Simulation summary

When the initial uptake of tetrakis(ethylmethylamido)hafnium with no inhibitor on (2×1)-reconstructed Si(100) with each dimer atom capped by a single Cl compared with amorphous SiO₂ bearing 4.1 OH/nm² (precursor pressure at the surface 10 Pa) is calculated with transition-state theory on HSE06-D3(BJ)//r²SCAN+rVV10 (no better than guessing on published processes) (remark: r2SCAN+rVV10 missed its lab check on sticking probabilities; first steps on ideal surfaces, not a film's selectivity; one patch of a glass that a learned potential made; the limits are for a further step that takes 1 s or no time; the slab has a lower form; this approach missed its lab check on selectivity; uptake on Cl-terminated Si is rough; uptake on SiO2 may be too high), the lower limit of log₁₀[r_uptake(Cl-terminated Si)/r_uptake(SiO₂)] at 150 °C is -40.7, the lower limit of log₁₀[r_uptake(Cl-terminated Si)/r_uptake(SiO₂)] at 250 °C is -37.4, the lower limit of log₁₀[r_uptake(Cl-terminated Si)/r_uptake(SiO₂)] at 350 °C is -35.2, the upper limit of log10 selectivity (ratio of uptake rates) for Cl-terminated Si over SiO₂ at 150 °C is -17.7, the upper limit of log10 selectivity (ratio of uptake rates) for Cl-terminated Si over SiO₂ at 250 °C is -16.1 and the upper limit of log10 selectivity (ratio of uptake rates) for Cl-terminated Si over SiO₂ at 350 °C is -14.9.